Calculated properties

* Sr2BaBN3 [P4/mmm]: DFT-PBEsol (remark: without LO-TO splitting) ω_max(Γ) 1657 1/cm
* KAgF2 [P63/mmc], +1.5% biaxial strain in the (11-20) plane: hybrid DFT (HSE06) computed Eg 3.58 eV
* CaCd2ZnTe4 [R3m]: HISS lowest Γ-point phonon frequency excluding acoustic modes (imaginary reported as negative) 17.34 1/cm
* rocksalt yttrium nitride [Fm-3m], +3% uniaxial deformation along [001]: GW (G₀W₀@HSE06) computed Eg 1.11 eV [experiment: unstrained YN (Fm-3m): band gap = 1.5 eV]
* Co-Au-Cu compound CoAuCu [P3m1]: DFT (r2SCAN) density of electronic states g(E) within roughly 0.2 eV on either side of the Fermi level 0.670 states/eV per atom, mean Fermi velocity ⟨vF⟩ 4.435 10⁵ m/s, spin polarization near the Fermi level -59.64 %, maximum site-projected spin moment 2.058 μB
* rocksalt strontium telluride [Fm-3m]: DFT (r2SCAN) highest Γ-point phonon frequency of the simulation cell 125.0 1/cm
* lithium magnesium platinum arsenide (LiMgPtAs) [F-43m], using the LiMgPtSb cell parameters: DFT (r2SCAN) density of electronic states g(E) within roughly 0.2 eV on either side of the Fermi level 0.160 states/eV per atom, mean Fermi velocity ⟨vF⟩ 6.267 10⁵ m/s
* palladium thallium chloride (PdTl2Cl6) [Fm-3m]: hybrid DFT (HSE06) computed Eg 2.28 eV
* GeSSe [P21/c]: PET-OMAD-S+D3(BJ) (machine-learned potential) bulk modulus 22 GPa
* magnesium cadmium zinc sulfide (MgCdZn4S6) [P3m1]: PET-OMAD-S (machine-learned potential) bulk modulus 69 GPa
* Y-Ir-Cu-Al compound Y3IrCu2Al3 [P-62m]: PET-OMat-S (machine-learned potential) formation energy from the elements -0.61 eV/atom
* CdAs2 [I4122]: PET-OMat-S (machine-learned potential) volume 26.6 A^3/atom